DFT results

Crystal  Symmetry  System  Theory  Remark  Result
clean Cu(110) surface  -  tetrakis(dimethylamido)hafnium adsorbed on a full inhibitor layer of butanethiol (bound by BuSH → C4H9S* + ½ H2; 5.6 per nm²), 1.08 nm² cell  r2SCAN+rVV10  not checked against measurements  molecular E_ads, negative for exothermic adsorption -0.54 eV
α-SnO  P4/nmm  Sn-site Mn (Mn_Sn)  DD-RSH-CAM  -  dNN(Mn–O) at q = 0 2.11 Å; magnitude of the Mn displacement from its lattice site for defect charge 0 0.32 Å
ZrSi  Cmcm  0.2 at.% excess Si  PBEsol + dilute-defect thermodynamics  the same calculation in r2SCAN missed its lab check on diffusion in compounds  total effective barrier to diffusion via V_Si in the a direction at 300 °C, formation and migration included 7.82 eV; effective activation energy for diffusion along a via the Zr antisite-vacancy pair at 300 °C (formation + migration) 14.36 eV; effective Ea of diffusion by the divacancy mechanism at 300 °C, a direction, sum of formation and migration energies 6.18 eV; Ea,eff(Si_i, ∥a, 300 °C), formation plus migration 4.43 eV
4H-SiC  P63mc  P on Si's site next to a vacancy of Si, 4H polytype, charge -1, spin 1, on the hexagonal site of Si and the quasi-cubic site of Si, about Cs symmetry, nucleus: C with 3 Si at 1.82 to 1.83 Å, with the most spin, mean of 2 alike  HSE06  -  ¹³C hyperfine A-tensor eigenvalue closest to zero 36.1 MHz; ¹³C hyperfine tensor eigenvalue with the second-largest absolute value 36.9 MHz; largest-magnitude principal value of the ¹³C hyperfine tensor 111 MHz; core contribution to A_iso(¹³C) -28.5 MHz
bare RuAl(110)  -  reacted O2 (split into 2 × O (on Al and Ru)), coverage 1.00 per nm²  r2SCAN on r2SCAN+rVV10 geometries  other products may be lower  Φ (with adsorbate) 5.00 eV
amorphous InGaZnO4 quenched at 270 K/ps  -  O atom (bonded to 1 In and 2 Ga; 3.39 Å from the defect) at an O vacancy holding one H (charge +1; as H on metal; the missing O was bonded to 1 In, 1 Ga and 2 Zn; nearest metals Ga at 1.9 Å, Zn at 2.0 Å, In at 2.1 Å, Zn at 2.6 Å and Ga at 3.5 Å)  LAK on r2SCAN geometries  such values missed their lab check; a learned potential made the glass  nuclear quadrupole coupling constant C_Q of ¹⁷O 4.55 MHz
clean NiAl(110) surface  -  N atom (in C6H18N3Si; bonded to 2 C and Si) of reacted SiH(NMe2)3 (split into C6H18N3Si (on Al and Ni) and H (on Ni)), coverage 1.08 per nm²  PBEsol ΔSCF on r2SCAN+rVV10 geometries  its lab check passed, but had no case like this; other products may be lower; the hole is probably overscreened in this small cell  EB(N 1s) (EF = 0, calibrated to one experimental line) 398.95 eV
surface decomposition of CH2* to CH* + H* on the Al termination of θ-CuAl2(001)  -  -  optB88-vdW//rev-vdW-DF2  not checked against measurements  reaction energy with each species adsorbed separately 0.30 eV
pyridine adsorbed on TiN(111), with a full layer of O in the places of the next N  -  coverage 1.08 per nm², intact  rev-vdW-DF2  an idealized termination; a bond of the surface opens  d_min(N_ads-Ti_surf) 2.09 Å
gaseous HfCl3(NH3)  -  name: amminetrichlorohafnium  binary-encounter-Bethe (BEB) theory on Hartree-Fock orbitals with an ωB97M-V threshold  not checked against measurements; Hartree-Fock's electronic state may differ from DFT's  ⟨σ_ion v⟩ for Maxwellian electrons at kT_e = 2 eV 7.5e-16 m³/s; ⟨σ_ion v⟩ for Maxwellian electrons at kT_e = 3 eV 4.5e-15 m³/s; ⟨σ_ion v⟩ for Maxwellian electrons at kT_e = 5 eV 2.6e-14 m³/s; ⟨σ_ion v⟩ for Maxwellian electrons at kT_e = 10 eV 1.2e-13 m³/s
gas-phase dissociative electron attachment e⁻ + FeCp2 → FeCp + Cp⁻  -  -  ωB97M-V//ωB97X-D3(BJ)  not checked against measurements; a ground state's spin is unsure  thermodynamic threshold energy at 0 K 2.47 eV
NiSi(111) surface reaction SiI2N(C(CH3)(NCH(CH3)2))(CH(CH3)2) → SiIN(C(CH3)(NCH(CH3)2))(CH(CH3)2) + I (Ni/Si termination, all species adsorbed)  -  -  r2SCAN+rVV10//rev-vdW-DF2  not checked against measurements; the surface itself rearranges  reaction energy with each species adsorbed separately -0.94 eV
amorphous Al2O3 with 7.2 OH per nm²  -  reaction O-[C4H12NSi]* + WF6 → O-WF5* + [C4H12NSi]F at a full inhibitor layer of bis(dimethylamino)dimethylsilane (bound by SiMe2(NMe2)2 + H* → SiC4H12N* + C2H7N; 1.8 per nm²), 1.11 nm² cell, gas at 10 Pa  transition-state theory on optB88-vdW//r2SCAN+rVV10  not checked against measurements; an unconfirmed saddle; one patch of a glass that a learned potential made; the slab has a lower form; with estimated vibrations  lg(r_net / s⁻¹) per site, competing pathways excluded, T = 250 °C -9.4; lg(r_net / s⁻¹) per site, competing pathways excluded, T = 400 °C -7.3; lg(r_net / s⁻¹) per site, competing pathways excluded, T = 550 °C -5.9
Rh_2 adsorbed on Cl-covered α-cristobalite SiO2(101) (4.9 Cl/nm²)  -  lowest form found, unreacted with the surface  r2SCAN+rVV10  this method missed its lab check; rests on an intact structure that is metastable against reacting with the surface; the flat form may be barely stable, or a saddle  −E_form per atom of the adsorbed cluster, relative to isolated adatoms (positive = stable) 0.48 eV; adatom detachment energy (one atom, final state an isolated adatom) 0.95 eV; energy per metal atom referenced to the bulk phase of the metal 3.87 eV; average binding energy per atom of the supported cluster, free-atom reference (positive = bound) 1.92 eV
a-WO3 with 4.1 OH/nm² (W native oxide model)  -  HfCl4 adsorbed on a full inhibitor layer of bis(dimethylamino)dimethylsilane (bound by SiMe2(NMe2)2 + 2 H* → SiC4H13N* + C2H7N; 2.0 per nm²), 1.46 nm² cell, gas at 10 Pa  transition-state theory on optB88-vdW//r2SCAN+rVV10  not checked against measurements; one patch of a glass that a learned potential made; other bonds change too; with estimated vibrations  log10 of the equilibrium fractional coverage by the intact molecule at 250 °C, ignoring reactions -0.8
heavily doped Ge (Fd-3m) with P substituting for 1.85% of the host atoms (8.1×10²⁰ cm⁻³)  -  periodic array of neutral dopants, at the undoped r2SCAN lattice, no spin-orbit coupling, conduction band edge taken at L  HSE06 on r2SCAN geometries  not checked against measurements  rigid-band EF − E_CBM of the pure host at equal electron concentration 0.428 eV; g(EF) of the undoped host in the rigid-band model at equal electron concentration 5e+21 per eV per cm³